DFT results

With DD-PBE0, we obtain for amorphous In-Sn-Zn oxide (In:Sn:Zn = 4:1:1) (remark: a learned potential made the glass; not checked against measurements) an electronic dielectric constant of 4.03. With r2SCAN on r2SCAN+rVV10 geometries, we obtain for OH-terminated GaN(0001) with H₂O replacing OH on one in four of the top Ga atoms (remark: the slab has an unscreened polarization field; the surface is metastable, as it has a lower form) an electronic dielectric constant (in the middle of a thin slab, along its normal) of 5.4. Calculations on H-terminated Si(100)-(2×1) (one H per dimer atom) with r2SCAN on r2SCAN+rVV10 geometries yield an electronic dielectric constant (in the middle of a thin slab, along its normal) of 11.2. Calculations on amorphous oxide of indium, gallium and zinc, metal atomic ratio 1:3:6 with DD-PBE0 (remark: a learned potential made the glass) yield an electronic dielectric constant of 3.47. With r2SCAN on r2SCAN+rVV10 geometries, we obtain for AlN(10-10), with one F on each top Al and one H on each top N an electronic dielectric constant (in the middle of a thin slab, along its normal) of 4.1. With r2SCAN, we obtain for amorphous oxide of indium, gallium and zinc, metal atomic ratio 4:1:1 (remark: a learned potential made the glass) an electronic dielectric constant of 4.29 and a density of 6.37 g/cm³. With DD-PBE0, we obtain for non-crystalline In-Ga oxide with In and Ga in a 3:1 molar ratio (remark: a learned potential made the glass) an electronic dielectric constant of 3.92. Calculations on amorphous Si3N4 with 4.3 F and 4.3 NH per nm² with r2SCAN on r2SCAN+rVV10 geometries (remark: one small patch, and a learned potential made the glass; the surface is metastable, as it has a lower form) yield an electronic dielectric constant (in the middle of a thin slab, along its normal) of 4.0. Calculations on the uncovered (100) face of Si₀.₅Ge₀.₅, reconstructed into asymmetric dimers with primitive (2×2) periodicity with r2SCAN on r2SCAN+rVV10 geometries (remark: one random arrangement of the alloy) yield an electronic dielectric constant (in the middle of a thin slab, along its normal) of 13.9. Calculations on α-cristobalite SiO2(101) with 4.9 single silanols per nm² with r2SCAN on r2SCAN+rVV10 geometries yield an electronic dielectric constant (in the middle of a thin slab, along its normal) of 2.2. With r2SCAN on r2SCAN+rVV10 geometries, we obtain for clean α-Al₂O₃(11̄02) an electronic dielectric constant (in the middle of a thin slab, along its normal) of 3.1. Calculations on amorphous oxide of indium, gallium and zinc, metal atomic ratio 4:2:3 with r2SCAN (remark: a learned potential made the glass) yield an electronic dielectric constant of 4.18 and a density of 6.04 g/cm³.